Si7C (space group #215)
functional: PET-OMAD-S (machine-learned potential)
enthalpy of mixing ΔH_mix with respect to pure Fd-3m carbon and Fd-3m silicon: 136.9 meV atom⁻¹

3C-silicon carbide (space group #216)
functional: PBEsol
remark: doubtful
enthalpy of mixing ΔH_mix with respect to pure Fd-3m carbon and Fd-3m silicon: -271.8 meV atom⁻¹

Si5C3 (space group P-43m)
functional: PET-OMat-S (machine-learned potential)
enthalpy of mixing ΔH_mix with respect to pure Fd-3m carbon and Fd-3m silicon: 136.5 meV atom⁻¹

SiC3 (space group #115)
functional: MEAM (force field)
remark: doubtful: the cell and its end members may not have kept one structure
enthalpy of mixing ΔH_mix with respect to pure Fd-3m carbon and Fd-3m silicon: -33.68 meV atom⁻¹

Si3C (space group #115)
functional: PBE
remark: doubtful: the cell and its end members may not have kept one structure
enthalpy of mixing ΔH_mix with respect to pure Fd-3m carbon and Fd-3m silicon: 242.8 meV atom⁻¹

Si3C5 (space group #215)
functional: PET-OMat-S (machine-learned potential)
enthalpy of mixing ΔH_mix with respect to pure Fd-3m carbon and Fd-3m silicon: 151.2 meV atom⁻¹